First-principles data

## thermal ALD of NiSi on Ni/Si-terminated NiSi(111) from Ni(CH2CHCH2)Cp, then SiH4, then H2, doses: 10 Pa for 2 s then 100 Pa for 10 s then 100 Pa for 10 s, with 5 s purges
a mean-field microkinetic model on optB88-vdW//rev-vdW-DF2 (worse than guessing on published processes) results
remark: this model missed its lab check; the model has no sink for the precursor's carbon, so any that stays limits growth; no growth of NiSi, with solid SiC favoured; that may be false, as this functional puts deposition too far uphill; not yet steady; a gap in growth may be false, as a full layer can jam in the model
net areal density of Ni atoms added per cycle at 300 °C: 0.024 atoms/nm²
net areal density of Si atoms added per cycle at 300 °C: 0.047 atoms/nm²

## thermal ALD of Ni2Si on Ni-terminated δ-Ni2Si(100) (axes b < a < c) from Ni(EtCp)2, then SiH3N(CH3)2, doses: 10 Pa for 2 s then 100 Pa for 10 s, with 5 s purges
a mean-field microkinetic model on rev-vdW-DF2 (worse than guessing on published processes) results
remark: this model missed its lab check; growth from the precursor alone may be false; the model has no sink for the precursor's carbon, so any that stays limits growth; saturation is unsure, as dense layers rebuild the surface; no growth of Ni2Si, with solid C favoured; that may be false, as this functional puts deposition too far uphill
net areal density of Ni atoms added per cycle at 100 °C: 0.00 atoms/nm²
net areal density of Si atoms added per cycle at 100 °C: 0.00 atoms/nm²
net areal density of Ni atoms added per cycle at 400 °C: 0.016 atoms/nm²
net areal density of Si atoms added per cycle at 400 °C: 0.031 atoms/nm²